Simulation summary

Formula  Symmetry  System  Theory  Remark  Result
Bi3SbS2Te4  Pm  sheet, 2 ML  HISS  -  calculated VBM–CBM gap 0.71 eV
HfNbAu  P4/nmm  (100) surface, 6.8 Å film  r2SCAN  -  calculated VBM–CBM gap 0.00 eV
RbMgAgTe2 (rubidium magnesium silver telluride)  I-4m2  (100) facet, 11.2 Å thick film  PBEsol  -  conduction band minimum below the vacuum level 3.02 eV
Ca-Zn-Ga compound Ca6Zn5Ga  Cmmm  (010) facet, 7.6 Å thick film  PBEsol  doubtful  density of states within about 0.2 eV of the Fermi energy 0.863 states/eV per atom
W-Rh-Pt compound WRh4Pt4  I4/mmm  (100) facet, 8.2 Å thick film  r2SCAN  -  vacuum work function 5.16 eV
Hf3Zr3C2N4  P3m1  P substituting for C (next to 6 Zr), 1 in 6  LDA  -  density of states within about 0.4 eV of the Fermi energy 0.278 states/eV per atom
Mg-Au-Ag compound Mg2AuAg  Fm-3m  (110) facet, 6.9 Å thick film  HSE06  doubtful: it includes the strain energy of another functional's geometry  surface energy per unit area 0.89 J m⁻²
vacancy-ordered double perovskite Rb2ZrCl6  Fm-3m  (111) facet, 5.8 Å thick film  r2SCAN+rVV10  -  surface energy per unit area 0.15 J m⁻²
TiMo3  Immm  (010) surface, 6.6 Å film  r2SCAN  -  average nearest-neighbor distance ⟨d_NN⟩ 2.655 Å; extent of the slab's atomic coordinates along the surface normal 4.448 Å; shortest interatomic distance 2.636 Å
Pb3Sn2S3Se2  I4mm  (110) surface, 5.9 Å film  GAM  doubtful: it includes the strain energy of another functional's geometry  surface energy per unit area 0.05 J m⁻²
RuPtNi2  P4/mmm  (110) surface, 7.4 Å film  LDA  doubtful: it includes the strain energy of another functional's geometry  surface energy per unit area 2.87 J m⁻²
Pd2P (palladium phosphide)  Fm-3m  platinum dopant on a palladium site (PtPd), site fraction 1/16  r2SCAN+SOC  -  ΔE_sub 0.15 eV
Ir-Rh-Ni-Al compound IrRhNi2Al4  -  (11-20) film, approximately 8 Å thick, {110} in cubic notation, with cobalt replacing the outermost aluminum  PBEsol  -  magnetic moment 0.54 μB/atom
Ag2BiAlS4 (silver bismuth aluminum sulfide)  Pmn21  -  MACE-MPA-0 (machine-learned potential)  -  ΔE_f -0.47 eV/atom
Li8ZnCdN4 (lithium zinc cadmium nitride)  P2/m  -  PET-OMat-S (machine-learned potential)  -  Hill-averaged shear modulus G_H 43.09 GPa; Hill-averaged Young's modulus 105.7 GPa; frequency of the highest optical mode at Γ in the computed cell 652.3 cm^-1; Hill-averaged Poisson ratio 0.227; speed of sound (longitudinal, polycrystalline) 6.212 km s⁻¹; isotropic aggregate V_S 3.693 km s⁻¹
Ba-Al compound Ba7Al13  P-3m1  lanthanum dopant on a barium site (LaBa) (site 2 of 4), site fraction 1/14  HSE06  -  density of states within about 0.4 eV of the Fermi energy 0.384 states/eV per atom
GaAl7N8 (gallium aluminum nitride)  Amm2  neutral vacant aluminum site (VAl) (site 3 of 5), relative to the pure elements, supercell of 48 atoms  r2SCAN+D3(BJ)-ATM  -  defect formation enthalpy ΔH_f 8.66 eV
Ag6TeO8  R-3  -  mBEEF  -  density of states within about 0.4 eV of the Fermi energy 0.370 states/eV per atom
Pt-Ni-Cu compound Pt5Ni3Cu8  C2/m  palladium dopant on a platinum site (PdPt) (site 1 of 3), site fraction 1/15  r2SCAN+SOC  -  density of states within about 0.4 eV of the Fermi energy 0.712 states/eV per atom
V-Pd-Au compound VPd2Au  R3m  (11-20) facet, 8.3 Å thick film  r2SCAN  -  calculated VBM–CBM gap 0.00 eV
ilmenite-type MgGeO3  -  cobalt dopant on a germanium site (CoGe), site fraction 1/14  PBEsol  -  calculated occupied-unoccupied gap 0.000 eV
Ba-Cu-Al compound BaCu2Al  -  (10-10) film, ≈7-Å-thick layer with the outermost Cu substituted by Au, indices in the ordered crystal's lattice basis  LDA  doubtful  density of states within about 0.2 eV of the Fermi energy 0.540 states/eV per atom
MgCdTe2 (magnesium cadmium telluride)  Cm  -  GLLB-SC  -  electron band mass 0.17 m₀
PdTl2Cl6 (palladium thallium chloride)  Fm-3m  aluminum dopant on a thallium site (AlTl), site fraction 1/8  PBEsol  -  relative change in volume per atom 8.144 %